Simulation summary

diffusion of the interstitial O along the coincidence interface of NiAl(110) with Ru(0001), matched at 8:15 surface cells, rotated by 30°, Ru strained by -0.2% and -2.2% by DFT (r2SCAN) (remark: this method missed its lab check; an idealized interface) -> defect segregation energy with respect to bulk NiAl (negative = bound) -0.72 eV